Simulation summary

We ran HSE06 on CoNi$_{2}$Ga (P4/mmm) (in the PtNi$_{2}$Ga lattice) and found that its density of states within about 0.2 eV of the Fermi energy is 0.344 states/eV per atom, its degree of spin polarisation around E$_{F}$ is -19.92 % and its max. atomic spin moment m$_{s}$ is 2.021 Bohr magnetons. We ran LDA on MgTiCuPt (I$\bar{4}$m2) (in the MgTiIrPt lattice) and found that its density of states within about 0.2 eV of the Fermi energy is 0.776 states/eV per atom and its average v$_{F}$ is 2.784 10⁵ m/s. When YNiAuZn (R3m) ((0001) plane strained biaxially by +2.25%, remaining dimensions unchanged) is calculated with HSE06, the density of states within about 0.2 eV of the Fermi energy is 0.470 states/eV per atom, the average v$_{F}$ is 6.578 10⁵ m/s, the energy difference ΔE with respect to the unstrained lattice is 12.69 meV per atom and the mean biaxial stress (tension positive) is 4.591 GPa. When Nb$_{3}$Pt$_{4}$ (I4/mmm) is calculated with optB86b-vdW, the density of states within about 0.2 eV of the Fermi energy is 0.642 states/eV per atom. We ran HSEsol on MoIr (P4/mmm) (in the VIr lattice) and found that its density of states within about 0.2 eV of the Fermi energy is 0.318 states/eV per atom and its average v$_{F}$ is 10.44 10⁵ m/s. We ran HSE06 on TiAu$_{4}$ (I4/mmm) (remark: doubtful: it relaxed to a cell whose proportions differ from the given one's by over 8%) and found that its density of states within about 0.2 eV of the Fermi energy is 0.283 states/eV per atom. We ran HSE06 on ScNiMg (P$\bar{6}$2m) and found that its density of states within about 0.2 eV of the Fermi energy is 0.633 states/eV per atom. When Au3Si (Cmmm) is calculated with r2SCAN, the density of states within about 0.2 eV of the Fermi energy is 0.406 states/eV per atom, the average v$_{F}$ is 7.983 10⁵ m/s, the ħω_p (directional average) is 7.068 eV and the ρ$_{0λ}$ averaged over transport directions is 9.066 10⁻¹⁶ Ω m². We ran PBEsol on Ti3Ir2PdGaAl2 (Amm2) and found that its density of states within about 0.2 eV of the Fermi energy is 0.418 states/eV per atom, its G$_{H}$ is 83.75 GPa, its Hill-averaged Young's modulus is 217.9 GPa, its polycrystalline Poisson's ratio ν (Hill average) is 0.301, its longitudinal sound velocity v$_{l}$ (polycrystalline) is 5.609 km s⁻¹ and its speed of sound (shear waves, polycrystal) is 2.994 km s⁻¹. When TiNbSi$_{2}$As$_{2}$ (P4mm) is calculated with WC, the density of states within about 0.2 eV of the Fermi energy is 0.311 states/eV per atom. When NiBi2 (C2/m) (+2.4% uniaxial strain along [001]) is calculated with rev-vdW-DF2, the density of states within about 0.2 eV of the Fermi energy is 0.526 states/eV per atom, the energy difference ΔE with respect to the unstrained lattice is 2.681 meV per atom and the uniaxial tensile stress (negative in compression) is 1.202 GPa. We ran r2SCAN on CrB-type VB (Cmcm) (+2.4% biaxial strain in the (100) plane, other dimensions held) and found that its density of states within about 0.2 eV of the Fermi energy is 0.315 states/eV per atom, its average v$_{F}$ is 3.965 10⁵ m/s, its energy difference ΔE with respect to the unstrained lattice is 22.57 meV per atom and its mean biaxial stress (tension positive) is 15.88 GPa. When Ta$_{2}$Se (P4/nmm) is calculated with HSE06, the density of states within about 0.2 eV of the Fermi energy is 0.596 states/eV per atom. When Tl$_{2}$VF$_{6}$ (Fm$\bar{3}$m) is calculated with optB88-vdW (remark: doubtful: the average over energy may be far from the value at the Fermi level itself, and can even change the other way), the density of states within about 0.2 eV of the Fermi energy is 0.874 states/eV per atom. We ran r2SCAN on Au$_{3}$InSnBi (R3) and found that its density of states within about 0.2 eV of the Fermi energy is 0.397 states/eV per atom. When Hf$_{4}$AgZn (P4/mmm) is calculated with TPSS, the density of states within about 0.2 eV of the Fermi energy is 0.625 states/eV per atom.